Computed values

DFT-PBEsol run on Ti2Ni2GeSi(100) (space group #31), 5.5 Å film finished: workfunction = 4.58 eV
DFT-PBE run on CoNiAl5 (space group Cm), (010) surface, 4.2 Å film finished: workfunction = 4.15 eV
DFT-PBE run on AuInSn, (110) slab, about 9 Å thick finished: workfunction = 4.13 eV
BLYP run on FeTeS (space group P21/c), (010) surface, 8.9 Å film (remark: doubtful) finished: workfunction = 4.19 eV
WC run on MgTaN2, (110) film, about 9 Å thick ({100} on the underlying cubic axes), with Ca for the outermost Mg finished: workfunction = 0.59 eV
rev-vdW-DF2 run on Nb2Mo3(110) (space group #139), 6.7 Å film finished: workfunction = 4.79 eV
DFT (LDA) run on B1 InN(001), 14.0 Å film (remark: doubtful) finished: workfunction = 4.58 eV
vdW-DF run on CoNi6(100) (space group #12), 5.0 Å film finished: workfunction = 4.28 eV